{"compound": "reaction Ru(CH2CHCHCH2)(PhEt)* → Ru(CH2CHCHCH2)* + PhEt* on Ru(10-15) precovered with 11.8 H per nm²", "system": "1.69 nm² cell, PhEt: ethylbenzene", "method": "RPBE//rev-vdW-DF2", "remark": "the clean surface's value is doubtful", "energy of the transition state less that on the clean surface, both relative to the gas [eV]": 1.81}
{"compound": "H loss from adsorbed SiH₃N(CH₃)₂ to give SiH₂N(CH₃)₂* and H* on the Ni/Si termination of NiSi(111) after preadsorption of 8.6 CO/nm²", "system": "1.16 nm² surface supercell", "method": "RPBE//rev-vdW-DF2", "remark": "the barrier may be too high, as the path starts above the reactants' lowest state; the surface itself rearranges; the layer rearranges into a higher form than its reference, and a lower one may exist; it binds differently on the clean surface; the clean surface's value is doubtful", "energy of the transition state less that on the clean surface, both relative to the gas [eV]": 1.54}